r2SCAN+rVV10 gives orthorhombic ordered Ir2Si0.5Ge0.5 (Pmn21) a formation energy of -0.29 eV per atom.
DFT (PBEsol) gives ScPt2Al (Fm-3m) a formation energy of -1.12 eV per atom.
HSE06+D3(BJ) gives C4H12CuN2O6 (C2/c) a formation energy of -0.68 eV per atom.
SevenNet-l3i5 (machine-learned potential) predicts that cubic perovskite BaNbO3 (Pm-3m) has a formation energy of -2.76 eV per atom.
PET-MAD-S 1.6 (machine-learned potential) gives orthorhombic Sn2PdBa (Cmcm) a formation energy of -0.76 eV per atom.
DFT (PBEsol) gives orthorhombic CuLaCa2Se4 (Cmmm) a formation energy of -1.53 eV per atom.
GAM predicts that RhLi7 (Fm-3m) has a formation energy of 0.03 eV per atom.
MACE-MPA-0 (machine-learned potential) predicts that trigonal InNbTaSi (P-3m1) has a formation energy of 0.02 eV per atom.
MACE-MPA-0 (machine-learned potential) gives BaLa2SnO6 (R-3) a formation energy of -2.86 eV per atom.
SevenNet-l3i5 (machine-learned potential) gives CoPtNi2Si5 (Imm2) (remark: doubtful: it relaxed to a cell whose proportions differ from the given one's by over 8%) a formation energy of -0.41 eV per atom.
DFT-LDA gives Mg3SeTe2 (I-4m2) a formation energy of -0.96 eV per atom.
DFT (PBEsol) predicts that rhombohedral FeCaAs2O6 (R3) has a formation energy of -1.50 eV per atom.